Calculations on Mn5NiRh4 (#123) with r2SCAN yield a 450 nm reflectance of 43 %, a 550 nm reflectance of 53 %, a 633 nm reflectance of 60 % and a 650 nm reflectance of 61 %.
Calculations on YPtAl4 (Cmcm) with r2SCAN yield a 450 nm reflectance of 58 %, a 550 nm reflectance of 56 %, a 633 nm reflectance of 60 % and a 650 nm reflectance of 61 %.